Simulation summary

r2SCAN predicts that a random substitutional alloy of Cr3.75W1.25Si3 [I4/mcm] has a formation energy of -0.2 eV atom⁻¹.
r2SCAN gives a random substitutional alloy of ZnGexSi1−xP2 (x = 0.875) [I-42d] a formation energy of -0.3 eV atom⁻¹.